| crystal | space group | system | method | remark | result |
|---|---|---|---|---|---|
| ruthenium | P63/mmc, no. 194 | O–O interstitial–interstitial complex, supercell with 96 lattice sites | PBEsol on rescaled r2SCAN geometries | not checked against measurements; the interaction reaches far, so further shells and periodic images may matter | binding energy of the lowest-energy configuration found (positive = attractive) 0.418 eV |
| single Ga atom on freestanding 1T-TiS2 monolayer with two S vacancies at nearest sites on opposite faces | - | - | HSE06+rVV10 on r2SCAN+rVV10 geometries | the same calculation in r2SCAN+rVV10 missed its lab check; the empty opening is metastable | binding energy at the most stable site, relative to the free atom (positive = bound) 3.02 eV; transition-state energy for penetration relative to the free atom -1.43 eV; energy of the lowest-energy site referenced to the adatom on the pristine sheet -0.21 eV; energy change from an adatom on the pristine sheet to the transition state for crossing the sheet 1.38 eV |
| one Cr atom on free-standing graphene with a single C vacancy under 2% biaxial tensile strain | - | - | r2SCAN+rVV10 | this method missed its lab check | binding energy at the most stable site, relative to the free atom (positive = bound) 6.46 eV; transition-state energy for penetration relative to the free atom -3.83 eV; adsorption energy at the most stable site relative to bulk Cr, negative if more stable than the bulk -2.71 eV; energy at the through-sheet saddle point with respect to bulk chromium -0.08 eV |
| single Ga atom on unsupported graphene with a six-carbon pore, one hexagon in size, whose 6 pore-edge atoms are substituted by O | - | - | r2SCAN+rVV10 | this method missed its lab check | binding energy at the most stable site, relative to the free atom (positive = bound) 1.03 eV; adsorption energy at the most stable site relative to bulk Ga, negative if more stable than the bulk 2.00 eV; energy of the lowest-energy site referenced to the adatom on the pristine sheet -0.05 eV |